Computed values

Compound & Theory & Stretched C-H bond length in the TS geometry (bond breaking) [Å] & TS imaginary mode frequency with a frozen slab (absolute value) [1/cm] & net atomic Bader charges summed over the adsorbate in the transition state [e] & Zero-point vibrational energy correction to the forward reaction barrier [eV] \\
\hline
H-transfer step from adsorbed CHCHCHCC to the Ru(10-11) surface, CHCHCHCC* → CCHCHCC* + H* & rev-vdW-DF2 & 1.54 & 892 & -1.17 & -0.16 \\